amorphous SiO2 with 4.1 OH per nm², band of the O-H stretch of hydrogen-bonded OH bonded to Si (the lower in wavenumber of 2 such; one mode per cell) at the reacting site after the step (O)2Hf(NEtMe)2* + H2O → (O)2Hf(NEtMe)(OH)* + HNEtMe (earlier: Hf(NEtMe)4 binds at O-H and loses NEtMe as HNEtMe, then the grafted group loses NEtMe as HNEtMe to another O-H), 1.5 nm² cell by rev-vdW-DF2 (remark: one small patch, and a learned potential made the glass; the product may have lower forms) → d$_{avg}$ of the bonds involved in the stretching mode 0.997 Å